First-principles data

crystal	space group	system	functional	remark	⁷⁵As nuclear quadrupole coupling constant [MHz]	spin density integrated over the atom's Voronoi cell [electrons]
zinc blende GaAs	F-43m, #216	gallium-site gold, charge +1, spin 3/2, about C3v symmetry, nucleus: As with 4 Ga at 2.45 to 2.46 Å, 6.19 Å from the atom with the most spin, mean of 6 alike	PBEsol on HSE06 geometries	the ground state is unsure; not a gapped ground state in this method	6.31	0.040